First-principles data

Formula, System, Functional, Remark, Result
bare W(110), "reaction [C4H9S]* + Zr(NMe2)4 → NMe2* + [C4H9S]Zr(NMe2)3 (Zr(NMe2)4 = tetrakis(dimethylamido)zirconium) at a full inhibitor layer of butanethiol (bound by BuSH → C4H9S* + ½ H2; 6.1 per nm²), less one molecule per cell,, 1.48 nm² cell", optB88-vdW//r²SCAN+rVV10, "not checked against measurements; from a constrained structure, not a true saddle; the reference layer relaxed to a lower form", transition-state energy relative to the separated reactants 4.67 eV; energy barrier with respect to the adsorbed state 5.57 eV
amorphous HfO2 surface with an OH density of 6.7 nm⁻², "reaction [C6H6N]* + GaCl3 → Cl* + [C6H6N]GaCl2 at a full inhibitor layer of aniline (bound by aniline + OH* → C6H6N* + H2O; 4.2 per nm²), less one molecule per cell,, supercell area of 1.19 nm²", ωB97M-V//r²SCAN+rVV10, "not checked against measurements; from a constrained structure, not a true saddle; one patch of a glass that a learned potential made", transition-state energy relative to the separated reactants -0.74 eV; energy barrier with respect to the adsorbed state 0.43 eV
bare TiN(100) surface, "reaction [C8H17S]* + Ru(EtCp)2 → EtCp* + [C8H17S]Ru(EtCp) (Ru(EtCp)2 = bis(ethylcyclopentadienyl)ruthenium) at a full inhibitor layer of 1-octanethiol (bound by OctSH → C8H17S* + ½ H2; 5.6 per nm²), supercell area of 1.78 nm²", optB88-vdW//r²SCAN+rVV10, "not checked against measurements; from a constrained structure, not a true saddle", transition-state energy relative to the separated reactants 12.77 eV
amorphous Al2O3 surface with an OH density of 7.2 nm⁻², "reaction [C8H18O3P]H* + MoCl5 → [C8H18O3P]MoCl4* + HCl at a full inhibitor layer of octylphosphonic acid (bound by OctPO3H2 → OctPO3H2*; 4.5 per nm²), supercell area of 1.11 nm²", optB88-vdW//r²SCAN+rVV10, "not checked against measurements; from a constrained structure, not a true saddle; one patch of a glass that a learned potential made; the reference layer relaxed to a lower form; the slab has a lower form", transition-state energy relative to the separated reactants 2.01 eV; energy barrier with respect to the adsorbed state 2.74 eV
clean (10-10) surface of ruthenium, "reaction Hf(NMe2)4 → Hf(NMe2)3* + NMe2* (Hf(NMe2)4 = tetrakis(dimethylamido)hafnium) at a full inhibitor layer of (dimethylamino)trimethylsilane (bound by SiMe3(NMe2) → SiC5H14N* + ½ H2; 2.2 per nm²), supercell area of 0.92 nm²", optB88-vdW//r²SCAN+rVV10, "not checked against measurements; an unconfirmed saddle; its electronic state is in doubt; r2SCAN+rVV10's magnetism here may be an artefact; the inhibitors move aside, over an unknown barrier", "transition-state energy relative to the separated reactants 1.03 eV; change in transition-state energy on inhibition, inhibited minus uninhibited, most favourable site on each surface 4.53 eV"
"theta-TaN(0001), NH-terminated, with NH filling all sites of the next N layer", "reaction N-H* + MoF6 → N-MoF5* + HF, supercell area of 0.89 nm²", RPBE//r²SCAN+rVV10, r2SCAN+rVV10 missed its lab check on barriers; its electronic state is in doubt, transition-state energy relative to the separated reactants 1.64 eV
amorphous Si3N4 surface with 4.3 NH2 nm⁻² and 4.3 NH nm⁻², "reaction [C9H21NO3Si]H* + Ru(EtCp)2 → [C9H21NO3Si]Ru(EtCp)* + EtCpH (Ru(EtCp)2 = bis(ethylcyclopentadienyl)ruthenium) at a full inhibitor layer of (3-aminopropyl)triethoxysilane (bound by APTES → SiC9H22NO3* + H*; 1.7 per nm²), less one molecule per cell,, supercell area of 1.16 nm²", optB88-vdW//r²SCAN+rVV10, not checked against measurements; its edge-sharing tetrahedra may be unusually reactive; one patch of a glass that a learned potential made; the slab has a lower form, transition-state energy relative to the separated reactants 1.72 eV; energy barrier with respect to the adsorbed state 3.24 eV; ΔE_rxn (separated reactants → adsorbed products) 1.30 eV; ΔE_rxn (separated reactants → separated products) 2.16 eV
bare Mo(110), "reaction CoCp(CO)2 → C7H4CoO2* + H* (by C-H scission; CoCp(CO)2 = dicarbonyl(cyclopentadienyl)cobalt), 1.12 nm² cell", optB88-vdW//r²SCAN+rVV10, r2SCAN+rVV10 missed its lab check on barriers, transition-state energy relative to the separated reactants -3.29 eV
bare Cu(111), "reaction Co(CO)3(NO) → Co(CO)2(NO)* + CO* at a full inhibitor layer of aniline (bound by aniline → C6H6N* + ½ H2; 5.4 per nm²), less one molecule per cell,, 1.48 nm² cell", r²SCAN+rVV10, not checked against measurements; the top may be a constrained point on the way into the layer, "transition-state energy relative to the separated reactants 0.95 eV; energy barrier with respect to the adsorbed state 1.21 eV; change in transition-state energy on inhibition, inhibited minus uninhibited, most favourable site on each surface 1.85 eV"
amorphous Ta2O5 surface with an OH density of 4.7 nm⁻², "reaction O-H* + MoCl5 → O-MoCl4* + HCl at a full inhibitor layer of butanethiol (bound by BuSH + OH* → C4H9S* + H2O; 3.1 per nm²), less one molecule per cell,, supercell area of 1.27 nm²", optB88-vdW//r²SCAN+rVV10, "not checked against measurements; from a constrained structure, not a true saddle; one patch of a glass that a learned potential made; the products lie above the transition state; the slab has a lower form", "transition-state energy relative to the separated reactants -0.59 eV; change in transition-state energy on inhibition, inhibited minus uninhibited, most favourable site on each surface 1.52 eV"
"OH-terminated disordered RuO2 layer on Ru(0001) at 3.8 OH/nm², modelling native ruthenium oxide", "reaction Ru(tmm)(CO)3 → Ru(tmm)(CO)2* + CO (Ru(tmm)(CO)3 = tricarbonyl(trimethylenemethane)ruthenium) at a full inhibitor layer of acetylacetone (enol) (bound by Hacac + OH* → C5H7O2* + H2O; 2.5 per nm²), supercell area of 1.57 nm²", optB88-vdW//r²SCAN+rVV10, "not checked against measurements; from a constrained structure, not a true saddle; its electronic state is in doubt; one patch of a glass that a learned potential made; the constraint may raise the top; the true top may be higher", "transition-state energy relative to the separated reactants 0.51 eV; energy barrier with respect to the adsorbed state 1.68 eV; change in transition-state energy on inhibition, inhibited minus uninhibited, most favourable site on each surface 0.22 eV"
"hydroxylated wurtzite ZnO(0001), with 5.6 bridging OH per nm²", "reaction HfCl4 → HfCl3* + Cl* at a full inhibitor layer of butanethiol (bound by BuSH + OH* → C4H9S* + H2O; 5.5 per nm²), 1.44 nm² cell", r²SCAN+rVV10, not checked against measurements; a higher saddle may lie on the way; an unconfirmed saddle; other bonds change too; the polar slab has an unscreened field, transition-state energy relative to the separated reactants 1.89 eV; energy barrier with respect to the adsorbed state 2.22 eV
clean CoSi2(111) surface with Si-Co-Si trilayer termination, "reaction [C6H6N]* + MoCl5 → Cl* + [C6H6N]MoCl4 at a full inhibitor layer of aniline (bound by aniline → C6H6N* + H*; 3.6 per nm²), supercell area of 1.10 nm²", r²SCAN+rVV10, not checked against measurements; an unconfirmed saddle, transition-state energy relative to the separated reactants 0.44 eV
"native cobalt oxide, modelled as wurtzite CoO(0001) with 5.7 bridging OH/nm²", "reaction O-H* + Hf(NMe2)4 → O-Hf(NMe2)3* + HNMe2 (Hf(NMe2)4 = tetrakis(dimethylamido)hafnium) at a full inhibitor layer of ethanol (bound by EtOH + OH* → C2H5O* + H2O; 5.7 per nm²), less one molecule per cell,, supercell area of 1.40 nm²", optB88-vdW//r²SCAN+rVV10, not checked against measurements; this method nearly closes the oxide's gap, transition-state energy relative to the separated reactants 0.81 eV; energy barrier with respect to the adsorbed state 1.67 eV; ΔE_rxn (separated reactants → adsorbed products) -0.18 eV; ΔE_rxn (separated reactants → separated products) -0.14 eV
amorphous SiO2 surface with an OH density of 4.1 nm⁻², "reaction O-H* + MoO2Cl2 → O-MoO2Cl* + HCl at a full inhibitor layer of (dimethylamino)dimethyl(3,3,3-trifluoropropyl)silane (bound by SiMe2(C2H4CF3)(NMe2) + H* → SiC5H10F3* + C2H7N; 2.1 per nm²), supercell area of 1.45 nm²", rev-vdW-DF2//r²SCAN+rVV10, not checked against measurements; an unconfirmed saddle; one patch of a glass that a learned potential made; the slab has a lower form, transition-state energy relative to the separated reactants 0.50 eV; energy barrier with respect to the adsorbed state 0.94 eV